Computed values

We ran r²SCAN on Ni2ScAs (space group P6_3/mmc, #194) and found that its net magnetization is 0.1 μB per atom. We ran PBE on (H3O)LuF4 (space group Cc) and found that its net magnetization is 0.0 μB per atom. When Ni2Mn3F10 (space group C2/m) is calculated with r²SCAN+U (remark: the magnetic order is undecided), the net magnetization is 0.0 μB per atom. We ran r²SCAN on Fe2LuB2 (space group I4/mmm, #139) and found that its net magnetization is 0.7 μB per atom. When α-molybdenum diboride is calculated with PBE, the net magnetization is 0.0 μB per atom. We ran LAK on SrKP (space group P6_3/mmc, #194) and found that its net magnetization is 0.0 μB per atom. When iron monoxide (space group Ama2, #40) is calculated with r²SCAN+U, the net magnetization is 0.0 μB per atom. When Nb2Zr3Si3C (space group P6_3/mcm, #193) is calculated with r²SCAN, the net magnetization is 0.0 μB per atom.